{"formula": "Ta at the Σ5 (210)[001] symmetric tilt grain boundary in fcc Rh", "case": "one solute atom per 0.81 nm²", "xc": "r²SCAN", "remark": "this method missed its lab check", "segregation energy from a substitutional site in bulk Rh (negative if bound) (most stable site) [eV]": -0.10}